| Formula | Symmetry | Theory | Excess of the least direct gap over the band gap by DD-r2SCANH [eV] |
|---|---|---|---|
| RbScSiO4 | P63, hexagonal | DD-r2SCANH with spin-orbit coupling | 0.05 |
| anhydrite (CaSO4) | Cmcm | DD-r2SCANH | 0.52 |
| TaTl3Po4 | I-43m, cubic | DD-r2SCANH with spin-orbit coupling | 0.11 |
| Lu4Y2O9 | C2/m | DD-r2SCANH with spin-orbit coupling | 0.18 |
| Hf3TiO8 | I-42m | DD-r2SCANH with spin-orbit coupling | 0.17 |
| K2NiSe2 | Immm, orthorhombic | DD-r2SCANH with spin-orbit coupling | 0.57 |
| LiGaW2O8 | P2/c, monoclinic | DD-r2SCANH with spin-orbit coupling | 0.04 |
| K3(CO3)F | R-3c, rhombohedral | DD-r2SCANH | 0.00 |
| magnesium tetrafluoroborate | C2/m, monoclinic | DD-r2SCANH | 0.12 |
| barium tetrafluoroborate | C2/m, monoclinic | DD-r2SCANH with spin-orbit coupling | 0.02 |
| α-beryllium sulphate | - | DD-r2SCANH | 0.22 |
| Hg2SnSe4 | I-4, tetragonal | DD-r2SCANH with spin-orbit coupling | 0.00 |
| ordered TlTe0.5S1.5 | Pnma, orthorhombic | DD-r2SCANH with spin-orbit coupling | 0.12 |
| Rb2Zn3S4 | Ibam, orthorhombic | DD-r2SCANH with spin-orbit coupling | 0.00 |
| Cs2PbF6 | P63mc, hexagonal | DD-r2SCANH with spin-orbit coupling | 0.00 |
| lutetium tellurate | P212121, orthorhombic | DD-r2SCANH with spin-orbit coupling | 0.04 |